{"formula": "calcium yttrium tin sulfide CaY₂SnS₆", "sg": "P-6m2, #187", "xc": "PET-OMat-S (machine-learned potential)", "formation energy per atom [eV atom⁻¹]": -1.4}
{"formula": "barium lead titanium oxide BaPbTi₂O₆", "sg": "P4mm, #99", "xc": "PBE", "ρ [g cm⁻³]": 6.591, "⟨d_NN⟩ [Å]": 2.049, "lattice parameter along the a axis [Å]": 3.933, "cell parameter along the c axis [Å]": 8.733, "avg. NN distance at the Pb site (12 neighbors) [Å]": 2.873}